{"formula": "V_O with added N near the a-Al2O3/a-InGaZnO4 interface", "case": "depth in a-Al2O3 = 2.0 Å, relative to interface 1", "xc": "DFT (r2SCAN)", "remark": "one site in one model; the glass itself may hold the carrier; includes a wider rearrangement of the stack; the same calculation in HSE06 missed its lab check", "+3/+2 CTL referenced to the VBM of amorphous InGaZnO4 [eV]": 0.61, "+2/-1 CTL referenced to the VBM of amorphous InGaZnO4 [eV]": 0.86}
{"formula": "an O vacancy near the interface of amorphous SiO2 on amorphous InGaZnO4 (model 2)", "case": "0.5 Å into the amorphous InGaZnO4 from interface 1", "xc": "hybrid DFT (HSE06)", "remark": "one site in one model; a metastable level; the glass itself may hold the carrier; includes a wider rearrangement of the stack; this method missed its lab check", "+1/0 CTL referenced to the VBM of amorphous InGaZnO4 [eV]": 2.51}
{"formula": "V_O with added H near the a-HfO2/a-InGaZnO4 interface", "case": "depth in a-InGaZnO4 = 1.0 Å, relative to interface 1", "xc": "DFT (r2SCAN)", "remark": "one site in one model; one charge is only metastable; the glass itself may hold the carrier; the same calculation in HSE06 missed its lab check", "0/-1 CTL referenced to the VBM of amorphous InGaZnO4 [eV]": 2.18}